DFT results

Compound, Space group, Case, Method, Remark, Defect formation enthalpy ΔHf [eV]
Hf3ZrS5Se3, P3m1, "neutral sulfur vacancy (V_S) (site 5 of 5), 36-atom cell, from the pure elements", r2SCAN+D3(BJ), -, 4.49
B5PAs3Sb, R3m, "neutral lithium at an interstitial site (Li_i), 40-atom cell, from the pure elements", DFT (r2SCAN), -, 1.33
Ag4Zn3, Cmmm, "neutral Zn vacancy, 28-atom cell, Zn-rich", PET-MAD-S 1.6 (machine-learned potential), -, 0.73
Sr2H3B5O11, C2, "neutral boron vacancy (V_B) (site 1 of 3), 42-atom cell, from the pure elements", MACE-MPA-0 (machine-learned potential), -, 10.65
ordered Ta0.5Nb0.5P, C2, "neutral phosphorus vacancy (V_P) (site 3 of 4), 36-atom cell, from the pure elements", DFT (PBEsol), doubtful, 4.38
Na2Li2IrO4, C2/m, "neutral oxygen vacancy (V_O) (3-fold site), 27-atom cell, from the pure elements", DFT (r2SCAN), -, 3.68
Bi2SbSe3, P-3m1, "neutral bismuth vacancy (V_Bi) (site 1 of 2), 36-atom cell, from the pure elements", PBEsol+D3(BJ), doubtful: it includes the strain energy of another functional's geometry, 2.95
Mo6MnTe6, C2/m, "neutral tellurium on the molybdenum site (Te_Mo) (site 2 of 3), 26-atom cell, from the pure elements", hybrid DFT (HSE06), not the ground state; doubtful: it includes the strain energy of another functional's geometry, 2.86
ordered W0.5Mo0.5S2, -, "neutral sulfur on the molybdenum site (S_Mo) in a sheet, 24-atom cell, from the pure elements", PET-OMAD-S+D3(BJ) (machine-learned potential), -, 5.31
La2AgZn4Ge3, P-4m2, "neutral zinc vacancy (V_Zn) (site 1 of 3), 30-atom cell, from the pure elements", DFT (r2SCAN), doubtful, 0.45
InAl7P2As6, R3m, "neutral aluminum vacancy (V_Al) (site 1 of 7), 48-atom cell, from the pure elements", r2SCAN+D3(BJ), -, 4.71
Y2PtGa8, P4/mmm, "neutral Ga vacancy (site 3 of 3), 33-atom cell, from the pure elements", SG4, doubtful: it includes the strain energy of another functional's geometry, 1.06